formula & system & theory & remark & result \\
\hline
dissociation of adsorbed Ir(acac)(CO)$_{2}$ into Ir(CO)$_{2}$* and acac* on iridium(211) bearing a CH$_{3}$ precoverage of 6.6 nm⁻² & 1.82 nm² cell, acac: acetylacetonate & harmonic transition-state theory on rev-vdW-DF2 & this method missed its lab check on clean surfaces' barriers; may be too fast, as any rise to the separated fragments isn't counted & log10 of the forward rate constant in s⁻¹ at 200 °C 11.2; log10 of the forward rate constant in s⁻¹ at 300 °C 11.6; log10 of the forward rate constant in s⁻¹ at 400 °C 11.9; log10 of the unblocked reaction probability per gas-surface encounter at 300 °C (no blocking by the layer) 0.0 \\
reaction NiCp2* → Ni(Cp)* + (Cp)* on Ni/Si-terminated NiSi(111) precovered with 5.2 CH3 per nm² & 1.54 nm² cell & harmonic transition-state theory on RPBE//rev-vdW-DF2 & a lower path, on which other bonds change too, may exist; DFT didn't follow the whole path; the saddle is mainly another motion than the bond's breaking; may be too fast, as any rise to the separated fragments isn't counted; the reactant is unbound in this method, so this means little & log10 of the forward rate constant in s⁻¹ at 200 °C -14.1; log10 of the forward rate constant in s⁻¹ at 300 °C -9.4; log10 of the forward rate constant in s⁻¹ at 400 °C -6.1 \\
dissociation of adsorbed Ni(CH$_{3}$)Cl into adsorbed NiCl and CH$_{3}$ on the Al-terminated NiAl(100) surface & - & harmonic transition-state theory on optB88-vdW//rev-vdW-DF2 & the same calculation in rev-vdW-DF2 missed its lab check on barriers; the saddle has no imaginary mode on a rigid slab & log10 of the forward rate constant in s⁻¹ at 200 °C 8.4; log10 of the forward rate constant in s⁻¹ at 300 °C 9.2; log10 of the forward rate constant in s⁻¹ at 400 °C 9.8; log10 of the reverse rate constant in s⁻¹ at 300 °C, per site at unit coverages 6.4 \\
reaction Ru(Me-amd)2(CO)2* → Ru(Me-amd)(CO)2* + Me-amd* on Ru(0001) precovered with 5.0 O per nm² & 1.59 nm² cell, Me-amd: N,N'-dimethylacetamidinate & harmonic transition-state theory on optB88-vdW//rev-vdW-DF2 & the same calculation in rev-vdW-DF2 missed its lab check on clean surfaces' barriers; may be too fast, as any rise to the separated fragments isn't counted & log10 of the forward rate constant in s⁻¹ at 200 °C 8.6; log10 of the forward rate constant in s⁻¹ at 300 °C 9.4; log10 of the forward rate constant in s⁻¹ at 400 °C 10.1; log10 of the unblocked reaction probability per gas-surface encounter at 300 °C (no blocking by the layer) 0.0 \\
reaction Rh(acac)(cod)* → Rh(cyclo[CH2CH2CHCHCH2CHCHCH])(acac)* + H* on Rh(111) precovered with 11.4 Al per nm² & 1.57 nm² cell, acac: acetylacetonate, cod: 1,5-cyclooctadiene & harmonic transition-state theory on rev-vdW-DF2 & this method missed its lab check on clean surfaces' barriers; a bond is so stretched that an adsorbate may be little more than its pieces; the layer has a lower arrangement that the search missed; the search may have missed a lower arrangement of the layer; may be too fast, as any rise to the separated fragments isn't counted & log10 of the forward rate constant in s⁻¹ at 200 °C 0.1; log10 of the forward rate constant in s⁻¹ at 300 °C 2.3; log10 of the forward rate constant in s⁻¹ at 400 °C 3.9 \\
SiH$_{3}$Cl(ads) → SiH$_{3}$(ads) + Cl(ads) on Ni-terminated δ-Ni$_{2}$Si(100) (axes b < a < c), Si-precovered at 13.4 nm⁻² & 1.05 nm² cell & harmonic transition-state theory on optB88-vdW//rev-vdW-DF2 & the same calculation in rev-vdW-DF2 missed its lab check on clean surfaces' barriers & log10 of the forward rate constant in s⁻¹ at 200 °C 5.7; log10 of the forward rate constant in s⁻¹ at 300 °C 6.7; log10 of the forward rate constant in s⁻¹ at 400 °C 7.5; log10 of the reaction probability per gas-surface collision at 300 °C -4.4 \\
reaction Mo(CH2CHCH2)Cp(CO)* → Mo(CH2CHCH2)(CO)* + (Cp)* on Mo(111) & - & harmonic transition-state theory on RPBE//rev-vdW-DF2 & an adsorbate's ring lies on the surface, and has nearly left its metal; DFT didn't follow the whole path & log10 of the forward rate constant in s⁻¹ at 200 °C 10.2; log10 of the forward rate constant in s⁻¹ at 300 °C 10.8; log10 of the forward rate constant in s⁻¹ at 400 °C 11.3 \\
the reaction TiCl4* + H* → TiCl3* + HCl* on Si-terminated C54-TiSi2(111) precovered with 17.6 H per nm² & 1.36 nm² cell & harmonic transition-state theory on rev-vdW-DF2 & this method missed its lab check on clean surfaces' barriers; the surface itself rearranges; the layer has a lower arrangement that the search missed; the barrier may be too high, as the path starts above the reactants' lowest state; the layer rearranges into a higher form than its reference, and a lower one may exist; the search may have missed a lower arrangement of the layer; may include a further rebuilding of the surface; may be too fast, as any rise to the separated fragments isn't counted & log10 of the site-normalized forward rate constant in s⁻¹ at unit coverages, 200 °C -7.0; log10 of the site-normalized forward rate constant in s⁻¹ at unit coverages, 300 °C -3.4; log10 of the site-normalized forward rate constant in s⁻¹ at unit coverages, 400 °C -0.9 \\